Relaxed structures from a DFT study of a free-standing (101) film of 6 cation layers cut from tetragonal (P42/nmc) ZrO2; indexed on a 3.6 × 3.6 × 5.2 Å cell, bare, doped with 2 Nd for Zr and 1 O vacancy per 45 Å² cell

They can include metastable forms, forms that only their symmetry keeps from distorting, and reference structures, such as a clean host or a free molecule. Many lattices were held, and may come from another functional. Learned potentials proposed many of the starting structures, and made any amorphous part.

A film (2 Nd, 47 O and 22 Zr atoms), relaxed in r2SCAN+rVV10:
71
Lattice="7.1895 0 0 3.5947 6.3247 0 0 0 30.7" pbc="T T F"
O 3.598 0.266 7.02
O 7.151 0.267 7.021
O 5.375 3.771 7.217
O 8.97 3.754 7.226
Zr 3.58 4.71 7.838
Zr 7.168 4.71 7.838
Zr 5.376 1.429 7.953
Zr 1.781 1.471 7.964
O 3.582 2.339 8.524
O 7.169 2.339 8.525
O 5.375 5.905 8.764
O 8.97 5.89 8.784
O 3.586 4.492 9.926
O 7.165 4.493 9.927
O 1.781 1.711 10.175
O 5.375 1.699 10.185
Zr 3.581 2.605 10.776
Zr 7.168 2.605 10.777
Zr 5.376 5.722 10.82
Zr 8.971 5.731 10.844
O 3.571 0.28 11.415
O 7.181 0.28 11.413
O 5.376 3.834 11.677
O 8.971 3.831 11.674
O 3.586 2.409 12.867
O 7.165 2.41 12.869
O 5.378 5.95 13.173
O 8.972 5.985 13.161
Zr 3.569 0.528 13.747
Zr 7.186 0.527 13.746
Zr 5.379 3.696 13.768
Zr 8.976 3.66 13.756
O 3.563 4.528 14.365
O 7.197 4.53 14.366
O 1.784 1.793 14.617
O 5.371 1.781 14.62
O 3.489 0.344 15.828
O 7.256 0.342 15.817
O 8.98 3.856 16.131
O 5.38 3.984 16.092
Zr 5.38 1.611 16.65
Zr 1.791 1.622 16.725
Zr 3.564 4.778 16.725
Zr 7.208 4.768 16.712
O 3.638 2.503 17.281
O 7.129 2.499 17.258
O 8.973 6.028 17.409
O 5.346 6.058 17.698
O 7.384 4.598 18.84
O 3.37 4.612 18.882
O 5.403 1.687 18.977
O 1.782 2.126 19.015
Zr 8.962 5.948 19.546
Zr 7.113 2.655 19.626
Zr 3.664 2.635 19.655
Zr 5.363 5.79 19.754
O 3.53 0.533 20.153
O 7.187 0.506 20.336
O 5.399 3.818 20.303
O 8.81 5.232 21.412
O 7.502 2.74 21.62
O 3.378 2.765 21.674
O 5.396 5.88 21.842
Zr 7.401 0.672 22.618
Nd 3.688 0.49 22.7
Nd 5.413 3.741 22.743
Zr 8.998 3.767 22.862
O 5.673 1.47 23.268
O 3.422 4.982 23.445
O 1.682 1.672 23.578
O 7.387 4.66 23.68

A film (2 Nd, 47 O and 22 Zr atoms), relaxed in r2SCAN+rVV10:
71
Lattice="7.1895 0 0 3.5947 6.3247 0 0 0 30.7" pbc="T T F"
O 3.512 0.275 7.02
O 7.161 0.289 7.039
O 5.388 3.767 7.243
O 8.988 3.792 7.23
Zr 3.579 4.728 7.851
Zr 7.183 4.731 7.853
Zr 1.835 1.442 7.965
Zr 5.439 1.498 7.98
O 3.604 2.346 8.541
O 7.21 2.365 8.54
O 5.37 5.907 8.8
O 8.954 5.928 8.776
O 3.567 4.509 9.935
O 7.181 4.512 9.945
O 1.806 1.715 10.204
O 5.407 1.732 10.19
Zr 3.601 2.622 10.791
Zr 7.207 2.625 10.794
Zr 8.989 5.739 10.832
Zr 5.397 5.75 10.861
O 3.607 0.301 11.43
O 7.182 0.294 11.432
O 5.379 3.85 11.689
O 8.981 3.853 11.692
O 3.582 2.427 12.885
O 7.194 2.428 12.883
O 5.394 6.004 13.172
O 8.986 5.966 13.19
Zr 3.605 0.546 13.759
Zr 7.179 0.544 13.758
Zr 5.389 3.676 13.771
Zr 8.985 3.714 13.788
O 7.164 4.548 14.382
O 3.616 4.55 14.38
O 1.793 1.796 14.633
O 5.39 1.806 14.629
O 3.666 0.359 15.842
O 7.113 0.358 15.841
O 5.389 3.874 16.146
O 8.985 4.016 16.089
Zr 1.795 1.598 16.66
Zr 5.389 1.633 16.738
Zr 3.615 4.786 16.735
Zr 7.164 4.786 16.733
O 3.527 2.528 17.258
O 7.251 2.527 17.259
O 5.389 6.028 17.458
O 8.985 6.058 17.703
O 5.388 2.163 18.94
O 3.783 4.617 18.905
O 6.996 4.618 18.903
O 1.796 1.697 18.978
Zr 3.535 2.639 19.613
Zr 7.242 2.639 19.609
Zr 5.389 5.985 19.612
Zr 8.983 5.74 19.756
O 3.655 0.537 20.184
O 7.123 0.537 20.178
O 8.981 3.77 20.416
O 6.816 2.845 21.558
O 3.949 2.852 21.565
O 5.388 5.553 21.639
O 8.987 5.832 21.831
Zr 8.993 3.865 22.643
Nd 3.606 0.626 22.704
Nd 7.173 0.631 22.704
Zr 5.392 3.703 22.873
O 1.796 1.949 23.261
O 3.531 4.602 23.528
O 7.253 4.597 23.522
O 5.389 1.852 23.68

A film (2 Nd, 47 O and 22 Zr atoms), relaxed in r2SCAN+rVV10:
71
Lattice="7.1895 0 0 3.5947 6.3247 0 0 0 30.7" pbc="T T F"
O 3.628 0.196 7.022
O 7.248 0.191 7.016
O 5.405 3.687 7.224
O 8.997 3.694 7.221
Zr 3.609 4.639 7.841
Zr 7.207 4.638 7.838
Zr 1.783 1.369 7.955
Zr 5.374 1.39 7.96
O 3.596 2.27 8.523
O 7.192 2.262 8.524
O 5.417 5.823 8.782
O 9.017 5.833 8.769
O 3.61 4.421 9.931
O 7.216 4.419 9.923
O 1.804 1.636 10.181
O 5.396 1.639 10.181
Zr 3.597 2.533 10.781
Zr 7.196 2.533 10.773
Zr 5.403 5.659 10.839
Zr 9.001 5.658 10.826
O 3.609 0.205 11.408
O 7.202 0.215 11.411
O 5.408 3.765 11.682
O 8.999 3.765 11.678
O 3.586 2.33 12.869
O 7.205 2.342 12.87
O 5.405 5.919 13.178
O 9.009 5.902 13.161
Zr 3.623 0.457 13.75
Zr 7.198 0.467 13.753
Zr 5.436 3.607 13.768
Zr 9.008 3.61 13.755
O 7.222 4.477 14.35
O 3.624 4.443 14.36
O 5.401 1.734 14.626
O 1.777 1.735 14.663
O 3.644 0.306 15.814
O 7.075 0.251 15.82
O 5.451 3.84 16.106
O 9.013 3.888 16.166
Zr 5.433 1.535 16.713
Zr 1.87 1.625 16.721
Zr 3.676 4.711 16.672
Zr 7.225 4.757 16.755
O 3.66 2.464 17.325
O 7.229 2.351 17.36
O 5.402 6.022 17.461
O 8.832 6.067 17.738
O 3.639 4.661 18.743
O 6.969 4.48 18.793
O 1.911 1.761 19.051
O 5.404 1.872 19.301
Zr 5.431 5.866 19.523
Zr 7.321 2.626 19.739
Zr 3.626 2.826 19.698
Zr 9.055 5.923 19.844
O 7.322 0.428 20.349
O 8.991 3.914 20.396
O 3.495 0.252 20.52
O 5.151 4.306 20.797
O 3.679 2.533 21.729
O 7.081 2.627 21.79
O 9.03 5.969 21.973
Zr 3.733 0.658 22.69
Zr 5.351 3.638 22.718
Nd 8.991 3.74 22.738
Nd 7.193 0.589 23.025
O 6.839 4.984 23.262
O 2.053 1.451 23.503
O 3.837 4.662 23.549
O 5.241 1.731 23.684

A film (2 Nd, 47 O and 22 Zr atoms), relaxed in r2SCAN+rVV10:
71
Lattice="7.1895 0 0 3.5947 6.3247 0 0 0 31" pbc="T T F"
O 6.674 6.071 7.024
O 7.174 0.312 7.133
O 9.175 3.59 7.251
O 5.392 3.529 7.642
Zr 1.927 1.145 7.921
Zr 7.403 4.456 7.997
Zr 3.595 4.682 8.031
Zr 5.713 1.488 8.234
O 8.982 5.792 8.74
O 3.655 1.718 8.814
O 7.488 2.358 8.794
O 4.975 5.957 9.181
O 3.17 4.07 9.952
O 7.178 4.597 10.04
O 5.68 1.514 10.336
Zr 9.107 5.608 10.899
O 1.845 1.622 10.961
Zr 3.818 2.392 10.974
Zr 7.32 2.708 11.068
Zr 5.619 5.804 11.162
O 3.886 0.317 11.716
O 5.405 3.782 11.689
O 3.631 6.012 11.828
O 8.569 4.03 12.131
O 6.758 2.066 12.957
O 3.587 2.582 13.03
O 5.658 5.849 13.345
Zr 5.494 3.615 13.87
Zr 7.41 0.399 13.993
O 9.013 5.963 13.955
Zr 3.691 0.7 14.068
Zr 9.203 3.811 14.142
O 1.799 1.802 14.696
O 3.862 4.637 14.695
O 7.216 4.034 14.8
O 4.964 2.039 15.122
O 3.139 0.087 15.962
O 7.187 0.583 16.033
O 9.24 3.856 16.334
Zr 1.887 1.62 16.895
O 5.416 3.984 16.915
Zr 7.401 4.731 16.953
Zr 5.579 1.842 17.119
Zr 3.688 5.023 17.074
O 8.964 6.14 17.637
O 7.433 2.656 17.683
O 3.614 2.063 17.802
O 1.326 0.049 18.152
O 3.161 4.443 18.978
O 7.166 4.925 19.009
O 5.628 1.879 19.328
Zr 9.053 5.998 19.785
O 1.798 1.989 19.879
Zr 3.766 2.713 20.033
Zr 7.269 3.077 20.012
Zr 5.52 6.147 20.188
O 5.349 4.073 20.642
O 3.82 0.602 20.684
O 7.062 0.232 20.876
O 8.626 4.491 21.101
O 7.215 2.655 22.014
O 3.47 2.787 22.099
O 5.462 6.123 22.278
Zr 7.298 0.784 22.986
Zr 8.917 3.774 23.01
Nd 5.374 3.887 23.015
Nd 3.594 0.747 23.368
O 3.224 5.122 23.562
O 5.644 1.601 23.824
O 7.417 4.803 23.854
O 1.618 1.879 23.976

A film (2 Nd, 47 O and 22 Zr atoms), relaxed in r2SCAN+rVV10:
71
Lattice="7.1895 0 0 3.5947 6.3247 0 0 0 30.7" pbc="T T F"
O 3.571 0.276 7.044
O 7.105 0.258 7.008
O 8.984 3.749 7.239
O 5.408 3.779 7.223
Zr 7.181 4.709 7.845
Zr 3.596 4.718 7.852
Zr 5.441 1.423 7.959
Zr 1.861 1.485 7.977
O 3.628 2.365 8.519
O 7.207 2.321 8.551
O 5.354 5.912 8.772
O 8.982 5.889 8.794
O 7.174 4.497 9.922
O 3.59 4.496 9.953
O 1.837 1.718 10.182
O 5.395 1.694 10.196
Zr 3.625 2.611 10.785
Zr 7.203 2.601 10.785
Zr 5.402 5.723 10.83
Zr 8.999 5.731 10.854
O 7.21 0.312 11.386
O 3.595 0.26 11.458
O 5.417 3.833 11.679
O 8.961 3.825 11.686
O 3.627 2.42 12.857
O 7.168 2.412 12.908
O 5.369 5.941 13.179
O 9.024 5.977 13.157
Zr 7.202 0.532 13.746
Zr 3.591 0.521 13.753
Zr 5.399 3.673 13.779
Zr 8.989 3.668 13.765
O 7.214 4.579 14.309
O 3.581 4.484 14.443
O 1.867 1.785 14.603
O 5.332 1.763 14.653
O 7.251 0.379 15.764
O 3.521 0.318 15.887
O 5.471 3.936 16.08
O 8.91 3.854 16.133
Zr 1.805 1.613 16.697
Zr 5.39 1.608 16.696
Zr 3.597 4.753 16.701
Zr 7.206 4.78 16.716
O 3.62 2.567 17.122
O 7.168 2.418 17.418
O 9.109 6.018 17.477
O 5.183 6.03 17.6
O 7.082 4.785 18.825
O 3.692 4.516 18.959
O 2.052 1.675 19.075
O 5.155 1.786 19.234
Zr 5.398 5.828 19.626
Nd 7.202 2.657 19.83
Nd 8.976 5.872 19.777
Zr 3.557 2.717 19.984
O 0.281 0.366 20.826
O 9.026 3.791 20.763
O 3.303 0.28 20.915
O 5.397 4.04 20.946
O 3.531 2.586 22.15
O 7.344 2.6 22.332
O 9.027 5.846 22.277
Zr 9.019 3.883 22.721
Zr 3.66 0.552 22.897
Zr 7.165 0.589 22.884
Zr 5.432 3.607 22.92
O 3.8 4.789 23.498
O 7.04 4.825 23.505
O 1.824 0.909 23.635
O 5.393 1.622 23.692

A film (2 Nd, 47 O and 22 Zr atoms), relaxed in r2SCAN+rVV10:
71
Lattice="7.1895 0 0 3.5947 6.3247 0 0 0 30.7" pbc="T T F"
O 3.6 0.272 7.012
O 7.161 0.276 7.031
O 5.352 3.779 7.216
O 8.961 3.758 7.227
Zr 3.568 4.713 7.837
Zr 7.156 4.72 7.842
Zr 5.345 1.435 7.954
Zr 1.744 1.476 7.967
O 3.562 2.334 8.544
O 7.144 2.361 8.509
O 5.381 5.909 8.768
O 8.95 5.896 8.781
O 3.567 4.503 9.918
O 7.162 4.498 9.941
O 1.745 1.719 10.173
O 5.372 1.699 10.185
Zr 3.565 2.606 10.777
Zr 7.147 2.614 10.775
Zr 5.36 5.726 10.826
Zr 8.955 5.732 10.842
O 3.554 0.312 11.377
O 7.167 0.265 11.451
O 5.337 3.836 11.67
O 8.98 3.827 11.679
O 7.129 2.423 12.848
O 3.591 2.414 12.901
O 8.928 5.978 13.15
O 5.393 5.943 13.172
Zr 3.56 0.533 13.737
Zr 7.169 0.524 13.747
Zr 5.362 3.674 13.772
Zr 8.961 3.67 13.759
O 3.547 4.58 14.302
O 7.18 4.486 14.438
O 1.701 1.788 14.597
O 5.428 1.764 14.646
O 3.509 0.381 15.757
O 7.24 0.319 15.882
O 5.29 3.938 16.073
O 9.041 3.856 16.128
Zr 1.768 1.615 16.691
Zr 5.372 1.61 16.691
Zr 3.556 4.781 16.71
Zr 7.164 4.755 16.695
O 7.141 2.569 17.114
O 3.593 2.419 17.413
O 8.84 6.02 17.472
O 5.578 6.031 17.595
O 3.679 4.786 18.82
O 7.068 4.515 18.955
O 1.52 1.677 19.069
O 5.607 1.787 19.228
Zr 5.362 5.828 19.62
Nd 3.559 2.657 19.826
Nd 8.973 5.872 19.771
Zr 7.204 2.716 19.981
O 3.291 0.366 20.821
O 8.924 3.791 20.758
O 0.268 0.283 20.91
O 5.364 4.041 20.943
O 7.231 2.587 22.148
O 3.417 2.6 22.328
O 8.925 5.847 22.272
Zr 8.931 3.884 22.717
Zr 3.596 0.588 22.88
Zr 7.102 0.553 22.892
Zr 5.329 3.607 22.917
O 3.721 4.826 23.502
O 6.963 4.79 23.494
O 1.748 0.908 23.631
O 5.367 1.622 23.688

A film (2 Nd, 47 O and 22 Zr atoms), relaxed in r2SCAN+rVV10:
71
Lattice="7.1895 0 0 3.5947 6.3247 0 0 0 30.6" pbc="T T F"
O 3.548 0.306 6.999
O 7.151 0.307 7.016
O 5.367 3.8 7.205
O 8.974 3.803 7.204
Zr 3.571 4.744 7.82
Zr 7.167 4.751 7.825
Zr 1.796 1.481 7.944
Zr 5.395 1.488 7.947
O 3.582 2.369 8.525
O 7.178 2.392 8.494
O 5.375 5.93 8.761
O 8.944 5.933 8.758
O 3.568 4.536 9.904
O 7.166 4.53 9.926
O 1.77 1.737 10.16
O 5.393 1.738 10.16
Zr 3.581 2.639 10.757
Zr 7.178 2.644 10.753
Zr 5.375 5.753 10.822
Zr 8.969 5.753 10.82
O 3.578 0.34 11.367
O 7.172 0.3 11.431
O 5.346 3.856 11.656
O 8.989 3.855 11.656
O 7.169 2.461 12.832
O 3.577 2.445 12.88
O 5.403 5.979 13.139
O 8.942 5.979 13.138
Zr 3.579 0.562 13.708
Zr 7.173 0.557 13.711
Zr 5.374 3.685 13.755
Zr 8.971 3.686 13.756
O 3.577 4.599 14.304
O 7.172 4.521 14.426
O 1.717 1.789 14.587
O 5.434 1.787 14.588
O 3.575 0.412 15.743
O 7.172 0.369 15.84
O 5.318 3.882 16.07
O 9.027 3.882 16.072
Zr 1.769 1.591 16.678
Zr 5.387 1.592 16.679
Zr 3.578 4.804 16.653
Zr 7.172 4.798 16.656
O 7.172 2.557 17.241
O 3.578 2.435 17.376
O 5.489 6.008 17.47
O 8.853 6.01 17.469
O 3.576 4.643 18.757
O 1.714 1.843 18.977
O 5.441 1.846 18.98
O 7.171 4.544 18.999
Zr 3.577 2.713 19.534
Zr 7.175 2.652 19.707
Nd 5.375 5.833 19.8
Nd 8.968 5.835 19.799
O 7.172 0.716 20.628
O 3.576 0.863 20.839
O 2.121 3.635 20.818
O 5.023 3.638 20.822
O 7.169 2.822 21.945
O 5.235 5.895 22.299
O 9.106 5.894 22.298
Zr 7.17 0.876 22.61
Zr 3.575 0.511 22.85
Zr 5.397 3.835 22.814
Zr 8.941 3.834 22.812
O 1.918 1.793 23.411
O 5.232 1.792 23.411
O 3.574 4.107 23.575
O 7.171 4.837 23.601

A film (2 Nd, 47 O and 22 Zr atoms), relaxed in r2SCAN+rVV10:
71
Lattice="7.1895 0 0 3.5947 6.3247 0 0 0 30.7" pbc="T T F"
O 7.41 0.873 7.022
O 5.604 4.049 7.007
O 3.641 0.534 7.281
O 9.042 3.683 7.282
Zr 1.885 1.649 7.884
Zr 7.267 4.806 7.899
Zr 5.607 1.501 7.987
Zr 3.811 4.665 7.991
O 3.976 2.754 8.597
O 9.344 5.91 8.565
O 7.096 2.699 8.801
O 5.33 5.837 8.808
O 2.019 1.78 9.949
O 7.436 4.917 9.981
O 5.376 1.459 10.239
O 3.554 4.638 10.228
Zr 3.708 2.61 10.842
Zr 9.103 5.779 10.832
Zr 7.306 2.614 10.862
Zr 5.508 5.779 10.86
O 5.638 3.774 11.425
O 7.478 0.615 11.483
O 3.475 0.499 11.71
O 8.921 3.613 11.728
O 9.17 5.925 12.895
O 3.836 2.693 12.96
O 7.066 2.513 13.188
O 5.327 5.654 13.219
Zr 3.657 0.47 13.813
Zr 7.237 0.485 13.81
Zr 9.041 3.621 13.799
Zr 5.447 3.665 13.782
O 1.967 1.628 14.367
O 7.447 4.791 14.464
O 3.413 4.671 14.631
O 5.32 1.383 14.705
O 5.499 3.745 15.806
O 7.417 0.493 15.94
O 3.397 0.383 16.107
O 8.914 3.486 16.162
Zr 1.809 1.523 16.745
Zr 3.606 4.642 16.726
Zr 7.192 4.657 16.739
Zr 5.405 1.47 16.755
O 9.066 5.774 17.289
O 3.796 2.627 17.426
O 6.976 2.562 17.516
O 5.338 5.453 17.6
O 1.816 1.365 18.846
O 7.316 4.806 18.968
O 3.464 4.773 19.058
O 5.362 1.235 19.236
Zr 5.38 5.693 19.643
Zr 8.982 5.65 19.821
Nd 3.579 2.519 19.874
Nd 7.185 2.506 19.862
O 8.955 3.714 20.75
O 3.254 0.247 20.894
O 0.338 0.284 20.889
O 5.406 3.885 20.909
O 8.993 5.807 22.059
O 3.469 2.542 22.342
O 7.311 2.539 22.378
Zr 8.98 3.849 22.71
Zr 3.622 0.49 22.888
Zr 7.157 0.494 22.893
Zr 5.391 3.49 22.924
O 3.74 4.762 23.492
O 7.047 4.767 23.491
O 1.798 0.775 23.648
O 5.383 1.497 23.693

A film (2 Nd, 47 O and 22 Zr atoms), relaxed in r2SCAN+rVV10:
71
Lattice="7.1895 0 0 3.5947 6.3247 0 0 0 30.8" pbc="T T F"
O 8.943 4.239 7.004
O 3.681 0.533 7.321
O 7.039 0.554 7.281
O 5.376 3.622 7.317
Zr 1.764 1.349 8.001
Zr 5.372 1.694 7.981
Zr 7.267 4.723 8.05
Zr 3.445 4.717 8.056
O 3.253 2.71 8.621
O 7.456 2.684 8.626
O 5.334 5.786 8.671
O 8.985 5.718 9.042
O 5.348 2.057 10.023
O 1.796 1.445 10.198
O 3.82 4.508 10.338
O 6.934 4.544 10.276
Zr 7.229 2.494 10.835
Zr 3.493 2.501 10.885
Zr 5.374 5.805 10.899
Zr 8.968 5.532 11.082
O 7.055 0.45 11.405
O 3.724 0.463 11.46
O 8.924 3.536 11.649
O 6.669 2.707 12.784
O 3.81 2.784 12.935
O 5.385 5.492 12.941
O 9.021 5.621 13.158
Nd 3.605 0.501 13.941
Nd 7.19 0.563 13.921
Zr 9.114 3.74 14.1
Zr 5.412 3.655 14.182
O 1.805 1.814 14.73
O 7.271 4.462 14.732
O 3.607 4.573 14.808
O 5.387 1.724 14.971
O 3.493 0.333 16.261
O 7.308 0.385 16.267
O 9.033 3.82 16.437
O 5.429 3.912 16.381
Zr 7.237 4.752 17.038
Zr 1.826 1.549 17.073
Zr 5.433 1.558 17.078
Zr 3.636 4.798 17.062
O 3.673 2.48 17.651
O 7.179 2.498 17.662
O 9.016 5.983 17.884
O 5.392 5.947 17.988
O 7.267 4.595 19.145
O 3.555 4.58 19.162
O 1.829 1.819 19.299
O 5.426 1.74 19.408
Zr 3.627 2.667 19.946
Zr 7.222 2.681 19.966
Zr 5.433 5.777 20.044
Zr 9.017 5.785 20.033
O 3.6 0.388 20.628
O 7.256 0.378 20.628
O 5.426 3.885 20.837
O 8.981 3.87 20.892
O 3.636 2.511 22.014
O 7.164 2.482 22.039
O 9.022 6.059 22.239
O 5.432 6.004 22.302
Zr 3.646 0.645 22.845
Zr 7.253 0.589 22.828
Zr 5.416 3.665 22.952
Zr 9.001 3.685 22.966
O 3.605 4.632 23.576
O 7.229 4.61 23.588
O 1.816 1.783 23.749
O 5.347 1.787 23.796

A film (2 Nd, 47 O and 22 Zr atoms), relaxed in r2SCAN+rVV10:
71
Lattice="7.1895 0 0 3.5947 6.3247 0 0 0 30.8" pbc="T T F"
O 8.962 4.235 6.989
O 3.696 0.532 7.301
O 7.055 0.549 7.268
O 5.383 3.62 7.303
Zr 1.779 1.348 7.983
Zr 5.385 1.691 7.967
Zr 3.466 4.712 8.04
Zr 7.288 4.722 8.036
O 3.268 2.704 8.608
O 7.469 2.683 8.608
O 5.353 5.785 8.656
O 8.997 5.716 9.026
O 5.362 2.054 10.009
O 1.808 1.445 10.182
O 3.834 4.506 10.318
O 6.949 4.541 10.263
Zr 7.242 2.493 10.821
Zr 3.506 2.5 10.869
Zr 5.388 5.805 10.881
Zr 8.98 5.531 11.067
O 7.069 0.447 11.389
O 3.736 0.461 11.443
O 8.94 3.535 11.637
O 6.686 2.706 12.77
O 3.827 2.782 12.919
O 5.399 5.488 12.925
O 9.034 5.621 13.141
Nd 3.618 0.498 13.926
Nd 7.203 0.56 13.904
Zr 9.128 3.736 14.078
Zr 5.426 3.654 14.166
O 1.818 1.813 14.708
O 7.288 4.46 14.716
O 3.616 4.572 14.792
O 5.401 1.721 14.955
O 3.499 0.331 16.246
O 7.326 0.385 16.251
O 9.047 3.81 16.426
O 5.443 3.914 16.359
Zr 7.253 4.749 17.02
Zr 3.648 4.795 17.047
Zr 1.839 1.551 17.058
Zr 5.453 1.556 17.059
O 3.696 2.478 17.634
O 7.189 2.499 17.649
O 9.03 5.981 17.861
O 5.399 5.941 17.973
O 3.55 4.574 19.149
O 7.287 4.597 19.127
O 1.845 1.826 19.275
O 5.447 1.725 19.395
Zr 3.651 2.66 19.917
Zr 7.238 2.68 19.962
Zr 5.467 5.771 20.021
Zr 9.032 5.787 20.017
O 3.614 0.397 20.606
O 7.29 0.368 20.613
O 5.446 3.878 20.805
O 8.962 3.871 20.89
O 3.646 2.53 21.983
O 7.141 2.458 22.039
O 9.041 6.077 22.22
O 5.468 5.972 22.288
Zr 7.31 0.542 22.802
Zr 3.681 0.684 22.839
Zr 5.432 3.66 22.933
Zr 9.002 3.689 22.954
O 3.61 4.65 23.554
O 7.247 4.584 23.589
O 1.83 1.766 23.712
O 5.273 1.808 23.811

A film (2 Nd, 47 O and 22 Zr atoms), relaxed in r2SCAN+rVV10:
71
Lattice="7.1895 0 0 3.5947 6.3247 0 0 0 30.9" pbc="T T F"
O 6.951 0.362 7.009
O 3.561 0.4 7.088
O 5.352 3.842 7.248
O 8.912 3.845 7.239
Zr 3.532 4.819 7.881
Zr 7.112 4.802 7.856
Zr 5.388 1.507 7.969
Zr 1.817 1.614 8
O 7.182 2.41 8.606
O 3.542 2.497 8.56
O 5.257 6.035 8.724
O 8.931 5.941 8.831
O 7.006 4.605 9.906
O 3.603 4.61 9.981
O 1.789 1.74 10.249
O 5.339 1.786 10.174
Zr 3.571 2.707 10.8
Zr 7.146 2.7 10.816
Zr 5.37 5.835 10.824
Zr 8.961 5.846 10.86
O 3.608 0.353 11.499
O 7.124 0.393 11.489
O 8.843 3.933 11.585
O 5.375 3.884 11.667
O 3.571 2.522 12.893
O 7.021 2.463 13.032
O 5.389 6.021 13.063
O 8.961 6.146 13.428
Zr 5.337 3.751 13.719
Zr 7.285 0.534 13.857
Zr 3.545 0.668 13.866
Nd 8.886 3.774 13.92
O 3.765 4.755 14.617
O 1.813 1.579 14.728
O 6.84 4.7 14.781
O 4.994 2.129 14.949
O 7.047 0.706 16.025
O 3.611 0.472 16.108
O 8.761 3.661 16.375
Zr 1.79 1.573 16.828
Zr 5.324 1.569 16.908
Nd 3.607 4.72 16.981
Zr 7.203 4.887 16.961
O 5.691 3.554 17.147
O 8.905 5.957 17.752
O 3.405 2.362 17.935
O 5.484 6.047 17.924
O 7.706 2 18.317
O 7.324 4.642 19.291
O 5.383 1.583 19.426
O 3.434 4.698 19.389
Zr 8.946 5.896 19.846
Zr 3.674 2.665 20.035
Zr 5.36 5.703 19.972
Zr 7.108 2.646 20.074
O 3.302 0.618 20.537
O 7.395 0.545 20.712
O 5.369 3.772 20.7
O 1.804 3.143 20.877
O 8.885 5.721 21.88
O 3.92 2.428 22.238
O 6.885 2.476 22.259
O 5.453 5.697 22.264
Zr 7.104 0.433 22.862
Zr 3.704 0.454 22.852
Zr 8.938 3.495 22.929
Zr 5.401 3.806 22.901
O 1.764 1.551 23.581
O 3.47 4.617 23.556
O 7.292 4.566 23.676
O 5.405 0.925 23.891

A film (2 Nd, 47 O and 22 Zr atoms), relaxed in r2SCAN+rVV10:
71
Lattice="7.1895 0 0 3.5947 6.3247 0 0 0 31.1" pbc="T T F"
O 6.543 6.246 6.988
O 7.051 0.512 7.08
O 9.075 3.742 7.225
O 5.281 3.698 7.583
Zr 1.818 1.353 7.871
Zr 7.285 4.628 7.946
Zr 3.501 4.877 7.98
Zr 5.604 1.672 8.2
O 8.87 5.961 8.685
O 3.544 1.881 8.788
O 7.378 2.534 8.769
O 4.827 6.175 9.136
O 3.145 4.272 9.912
O 6.998 4.759 9.962
O 5.565 1.703 10.314
Zr 9.017 5.8 10.822
O 1.731 1.789 10.927
Zr 3.689 2.543 10.949
Zr 7.212 2.896 11.043
Zr 5.479 5.967 11.112
O 3.762 0.437 11.639
O 5.297 3.915 11.692
O 10.678 6.278 11.848
O 8.504 4.223 11.943
O 3.544 2.606 13.029
O 6.913 2.408 13.138
O 5.53 5.997 13.263
Zr 5.328 3.783 13.855
O 8.937 6.233 14.008
Zr 7.315 0.5 14.055
Zr 3.567 0.786 14.092
Nd 8.864 3.815 14.167
O 3.782 4.813 14.783
O 1.761 1.598 14.885
O 6.797 4.555 15.035
O 4.817 2.305 15.191
O 3.526 0.473 16.266
O 7.072 0.789 16.307
O 8.762 3.571 16.635
Zr 1.804 1.507 17.057
Zr 5.246 1.553 17.08
Nd 3.629 4.661 17.174
Zr 7.206 4.845 17.166
O 5.826 3.424 17.442
O 8.889 5.969 17.896
O 5.515 5.891 18.012
O 3.455 2.39 18.074
O 0.98 1.591 18.994
O 7.525 4.488 19.365
O 5.494 1.676 19.53
O 3.392 4.767 19.534
Zr 8.892 5.973 20.022
Zr 5.184 6.017 20.098
Zr 3.714 2.73 20.192
Zr 7.152 2.729 20.306
O 3.337 0.655 20.386
O 5.381 3.964 20.833
O 7.138 0.492 21.118
O 1.909 3.074 21.181
O 8.48 5.541 22.001
O 4.162 2.334 22.347
O 5.54 5.923 22.395
O 6.96 2.64 22.46
Zr 5.408 3.974 22.965
Zr 8.833 3.701 23.139
Zr 3.778 0.513 23.156
Zr 7.316 0.611 23.175
O 3.506 4.711 23.583
O 1.803 1.704 23.874
O 7.168 4.643 24.017
O 5.538 0.801 24.112
